At the r2SCAN level, In8Sb2AsP3 (Pm, monoclinic) shows a mean Sb-site bond distance (CN = 6) of 3.042 Å.
At the r2SCAN level, BaSrSb2O6 (Cm, monoclinic) shows a mean Sb-site bond distance (CN = 6) of 2.130 Å.
At the r2SCAN level, ferric antimonate (FeSbO4) (I41md, tetragonal) (lattice parameters set to FeBiO4 values) (remark: doubtful: two programs disagree under PBEsol) shows a mean Sb-site bond distance (CN = 6) of 2.071 Å.